Calculated properties

AM05 run on Pt10AuAlP2 (Pmmm), biaxial ε∥ = +2.25%, (001) plane (remark: doubtful) finished: density of states within about 0.4 eV of the Fermi energy = 0.435 states/eV per atom